crystal  space group  case  functional  remark  result
Cu3 Sb1 Se4  I-42m, #121  tin substitutional on antimony, on 1 of 4 sublattice sites  r2SCAN  -  DOS within ~0.4 eV of E$_{F}$ 0.350 states/eV per atom
IrPtRh2Ni2Al6  I4mm  -  PBEsol  doubtful: the average over energy may be far from the value at the Fermi level itself, and can even change the other way  DOS within ~0.4 eV of E$_{F}$ 0.382 states/eV per atom
Co3 Fe1 Mn1 Ni3  P-4m2, #115  -  WC  -  DOS within ~0.4 eV of E$_{F}$ 1.238 states/eV per atom; spin polarization near E$_{F}$ 1.63 %; largest local spin magnetic moment μ$_{spin}$ 2.643 μ_B
Al3 Zr1  C2/m, #12  hafnium substitutional on zirconium, on 1 of 8 sublattice sites  AM05  -  DOS within ~0.4 eV of E$_{F}$ 0.267 states/eV per atom
Cu1 Ga1 Ge2 O6  R3, #146  aluminum substitutional on germanium (site 1 of 2), on 1 of 8 sublattice sites  r2SCAN+SOC  -  DOS within ~0.4 eV of E$_{F}$ 0.168 states/eV per atom
H4 Ti1 Zr1  C2/m, #12  hafnium substitutional on zirconium, on 1 of 4 sublattice sites  MS2  -  DOS within ~0.4 eV of E$_{F}$ 0.299 states/eV per atom
cubic Laves phase HfFe$_{2}$  -  platinum substitutional on iron, on 1 of 16 sublattice sites  PBEsol  -  DOS within ~0.4 eV of E$_{F}$ 0.872 states/eV per atom; spin polarization near E$_{F}$ -19.39 %; net spin magnetisation per cell 25.01 μ_B; largest local spin magnetic moment μ$_{spin}$ 1.913 μ_B
C2 Hf1 N2 Ti3  Pmm2, #25  -  LDA  -  DOS within ~0.4 eV of E$_{F}$ 0.267 states/eV per atom
delta-MoN  P6$_{3}$mc, #186  selenium substitutional on nitrogen (site 2 of 2), Se doping level: 12.5%  LDA  -  DOS within ~0.4 eV of E$_{F}$ 0.428 states/eV per atom
C1 N2 Ti3  P-3m1, #164  molybdenum substitutional on titanium (next to 6 N), Mo doping level: 16.7%  r2SCAN  -  DOS within ~0.4 eV of E$_{F}$ 0.359 states/eV per atom
C1 Ge1 Si5 Sn1  P1, #1  aluminum substitutional on germanium, on 1 of 4 sublattice sites  r2SCAN  -  DOS within ~0.4 eV of E$_{F}$ 0.110 states/eV per atom
Ag1 Pb1  Pm-3m, #221  -  LAK  -  DOS within ~0.4 eV of E$_{F}$ 0.370 states/eV per atom